[r2SCAN] Rh4IrZn (Pmmm): ⟨ε_2^inter⟩ (800–2500 nm) = 101
[r2SCAN] ScCoIrIn (F-43m) (remark: metallic, and in good metals electrons carry most of the heat): K/G = 2.16, P-wave velocity V_P = 4.70 km s⁻¹, sound velocity v_T (shear mode) = 2.52 km s⁻¹, average sound velocity = 2.81 km s⁻¹, Debye characteristic temperature = 332 K, minimum lattice thermal conductivity = 0.85 W/m·K
[r²SCAN+U] CoSc2TiO6 (R3): electron occupation of the 3d subshell per cobalt atom = 7.2, DOS-weighted average of E − E_VBM over occupied Co 3d states = -2.42 eV, electron occupation of the 3d subshell per scandium atom = 1.2, DOS-weighted average of E − E_VBM over occupied Sc 3d states = -3.23 eV, electron occupation of the 3d subshell per titanium atom = 1.9, DOS-weighted average of E − E_VBM over occupied Ti 3d states = -3.52 eV
[r²SCAN + SOC] RbKAs3 (Fmmm): r2SCAN gap with SOC = 0.59 eV